DFT results

When a surface Ta atom (bonded to 2 H and 10 Ta, and to C of the adsorbate; 0.1 Å above the adsorbate-free surface's top heavy atom) beside reacted GaEt3 (split into C2H5Ga (on Ta), C2H5 (on Ta), C2H4 (on Ta) and H (on Ta)) on clean (110) surface of tantalum (coverage 0.81 per nm²) is calculated with PBEsol ΔSCF on r²SCAN+rVV10 geometries (remark: its lab check passed, but had no case like this; other products may be lower), the Ta 4f7/2 binding energy (referenced to the Fermi level, calibrated to one measured line) is 22.09 eV and the Ta 4f7/2 CLS relative to the substrate component is 0.53 eV.